Computed values

a-InGaZnO4 model prepared by cooling at 270 K/ps, O atom (bonded to 2 In and 2 Zn at 1.91 to 2.31 Å), defect-free, quenched sample 7 by r2SCAN (remark: such values missed their lab check; a learned potential made the glass) => ¹⁷O quadrupolar coupling constant C_Q -3.33 MHz, quadrupolar asymmetry 0.47
amorphous InZnO_x (In/Zn = 1/5), O atom (bonded to 1 In and 2 Zn; to 1 In and 3 Zn without the defect; 2.95 Å from the defect) at an O vacancy holding one H (charge +1; as H on metal; the missing O was bonded to 1 In and 3 Zn; nearest metals Zn at 1.9 Å, Zn at 2.0 Å, In at 2.4 Å, Zn at 2.8 Å and Zn at 3.1 Å) by HSE06 on r2SCAN geometries (remark: such values missed their lab check; a learned potential made the glass) => ¹⁷O quadrupolar coupling constant C_Q 4.09 MHz